Computed values

A surface Al atom (bonded to 3 O, and to Cl of the adsorbate; 0.3 Å above the adsorbate-free surface's top heavy atom) beside reacted SiMeCl3 (split into CH3Cl2Si (on Al and O) and Cl (on Al)) on pristine (0001) facet of α-phase Al2O3 (0.73 nm⁻² coverage) was studied in r2SCAN ΔSCF on r2SCAN+rVV10 geometries (remark: its lab check passed, but had no case like this; its calibration, in a metal, may not carry over; other products may be lower), where its binding energy Eb of the aluminum 2p3/2 level with respect to the vacuum level of the surface without adsorbates (calibrated to one measured line) equals 78.87 eV. A surface Al atom (bonded to 6 Ni and 2 Al, and to F of the adsorbate; 0.1 Å above the adsorbate-free surface's top heavy atom) beside reacted hexafluorobutadiene (split into 2 × F (on Al) and C4F4 (on Al and Ni)) on bare NiAl(110) (coverage 1.08 per nm²) was studied in r2SCAN ΔSCF on r2SCAN+rVV10 geometries (remark: its lab check passed, but had no case like this; its calibration, in a metal, may not carry over; other products may be lower), where its BE(Al 2p3/2) relative to the Fermi edge with single-line experimental calibration equals 72.85 eV.